monoclinic HfO2 in P21/c, Na on Hf's site, net spin 0 μB at charge -1 and 1 μB at charge -2 by DD-r²SCAN (remark: one charge is never the lowest (negative U); one vibration describes it poorly; from an extrapolated curve; such values missed their lab check) -> S_HR in charge state -1, from the geometry of charge state -2 46
α-quartz silica, (As_Si + H_i) complex, net spin moment: 0 μB for charge +2, 1 μB for charge +1 by DD-r²SCAN (remark: it has rearranged away from the named sites; one charge is never the lowest (negative U); the pair isn't bound at some charges; one vibration describes it poorly; such values missed their lab check) -> S_HR in charge state +2, from the geometry of charge state +1 42, accepting-mode phonon energy ħΩ for charge state +2, along the +2/+1 configuration coordinate 90 meV, S_HR in charge state +1, from the geometry of charge state +2 35, accepting-mode phonon energy ħΩ for charge state +1, along the +2/+1 configuration coordinate 101 meV, photoluminescence linewidth at 0 K for recombination of a conduction-band electron with the defect in charge state +2 0.53 eV, emission FWHM at 0 K for hole capture in charge state +1 0.56 eV